compound  symmetry  method  result
CaTiVIr2  I-4m2, no. 119  r2SCAN meta-GGA  electric field gradient (EFG) V_zz at iridium nuclei -28.0 ×10²¹ V/m²; η of the EFG at Ir 0.24; magnitude of C_Q(Ir) 552 MHz; highest ν_NQR(Ir) 279 MHz
Sc5PtIn4  P4/mmm  r2SCAN meta-GGA  electric field gradient (EFG) V_zz at platinum nuclei 6.58 ×10²¹ V/m²; η of the EFG at Pt 0.00